DFT results

r2SCAN with semicore states run on amorphous In-Ga oxide (In:Ga = 1:5), O atom (bonded to 2 In and 1 Ga at 1.81 to 2.17 Å), defect-free, quenched sample 4 (remark: such values missed their lab check; a learned potential made the glass) finished: nuclear quadrupole coupling constant C_Q of ¹⁷O = 4.97 MHz
r²SCAN run on amorphous Ga-Zn oxide (Ga:Zn = 1:5), O atom (bonded to 2 Ga and 2 Zn; 3.87 Å from the defect) at interstitial H (charge -1; as H on metal; nearest metals Zn at 1.6 Å, Zn at 1.8 Å, Zn at 3.1 Å, Zn at 3.2 Å and Ga at 3.3 Å) (remark: such values missed their lab check; a learned potential made the glass; usually not the lowest form at this charge; the sign means little, as η is near 1) finished: nuclear quadrupole coupling constant C_Q of ¹⁷O = -3.85 MHz, EFG asymmetry parameter η = 0.99
LAK on r2SCAN geometries run on non-crystalline In–Ga–Zn oxide with [In]:[Ga]:[Zn] = 1:2:1, O atom (bonded to 2 In and 2 Ga at 1.85 to 2.36 Å), defect-free quenched configuration #5 (remark: such values missed their lab check; a learned potential made the glass) finished: nuclear quadrupole coupling constant C_Q of ¹⁷O = -1.97 MHz
LAK on r2SCAN geometries run on non-crystalline In–Ga–Zn oxide with [In]:[Ga]:[Zn] = 3:2:1, O atom (bonded to 2 In and 2 Zn; 3.75 Å from the defect) at interstitial H (charge -1; as H on metal; nearest metals Ga at 1.6 Å, Zn at 1.8 Å, Ga at 2.9 Å, Ga at 3.2 Å and In at 3.4 Å) (remark: such values missed their lab check; a learned potential made the glass; usually not the lowest form at this charge) finished: nuclear quadrupole coupling constant C_Q of ¹⁷O = -2.17 MHz
HSE06 on r2SCAN geometries run on non-crystalline In–Ga–Zn oxide with [In]:[Ga]:[Zn] = 1:1:2, O atom (bonded to 2 Ga and 1 Zn; 2.54 Å from the defect) at interstitial H (charge -1; as H on metal; nearest metals Ga at 1.7 Å, In at 1.9 Å, Zn at 2.8 Å, Zn at 2.9 Å and Zn at 3.2 Å) (remark: such values missed their lab check; a learned potential made the glass; usually not the lowest form at this charge) finished: nuclear quadrupole coupling constant C_Q of ¹⁷O = 5.40 MHz
r²SCAN run on amorphous In-Ga-Zn oxide (In:Ga:Zn = 1:4:1), O atom (bonded to 2 Ga and 1 Zn; 2.86 Å from the defect) at interstitial H (charge -1; as H on metal; nearest metals Ga at 1.6 Å, Zn at 1.8 Å, Ga at 2.8 Å, Ga at 2.9 Å and In at 3.1 Å) (remark: such values missed their lab check; a learned potential made the glass; usually not the lowest form at this charge; includes a lasting rearrangement of the glass) finished: nuclear quadrupole coupling constant C_Q of ¹⁷O = 4.32 MHz, EFG asymmetry parameter η = 0.43
LAK on r2SCAN geometries run on amorphous oxide of In and Ga in the atomic ratio 1:1, O atom (bonded to 1 In and 2 Ga; 3.30 Å from the defect) at an O vacancy (charge +2; the missing O was bonded to 2 In and 1 Ga; nearest metals In at 2.1 Å, In at 2.7 Å, Ga at 3.0 Å, Ga at 3.0 Å and Ga at 3.2 Å) (remark: such values missed their lab check; a learned potential made the glass; includes a lasting rearrangement of the glass) finished: nuclear quadrupole coupling constant C_Q of ¹⁷O = 5.18 MHz
LAK on r2SCAN geometries run on amorphous In-Ga-Zn oxide (In:Ga:Zn = 10:1:1), O atom (bonded to 4 In at 2.12 to 2.26 Å), defect-free, quenched sample 7 (remark: such values missed their lab check; a learned potential made the glass) finished: nuclear quadrupole coupling constant C_Q of ¹⁷O = 1.67 MHz